[transition-state theory on optB88-vdW//r2SCAN+rVV10] clean Co(0001), reaction C2H5O* → C2H5* + O* at a full inhibitor layer of ethanol (bound by EtOH → C2H5O* + ½ H2; 5.4 per nm²), 1.47 nm² supercell (remark: r2SCAN+rVV10 missed its lab check on layers' densities and losses; the loss may only thin the layer; the product can fall back, so it assumes a further step that takes 1 s; the products may lie far above their lowest places; with estimated vibrations): log10(r_net / s⁻¹) per site at 150 °C, competing reactions neglected = -3.4, log10(r_net / s⁻¹) per site at 250 °C, competing reactions neglected = -2.8, log10(r_net / s⁻¹) per site at 350 °C, competing reactions neglected = -2.4, log10(r_net / s⁻¹) per site at 450 °C, competing reactions neglected = -2.1